First-principles data

Formula & Symmetry & Case & Method & Calculated band gap E$_g$ [eV] \\
\hline
CdPb$_2$SeTe$_2$ & Imm2 & - & vdW-DF2 & 0.0 \\
SnZn2HgS4 & P-42m & - & DFT-PBEsol & 0.0 \\
InTeS (100) & Cmcm & t$_{film}$ = 7.8 Å & DFT-HSE06 & 0.0 \\
TaBa$_2$S$_2$Se$_2$ (100) & I4/mmm & t$_{film}$ = 7.2 Å & HSEsol & 0.0 \\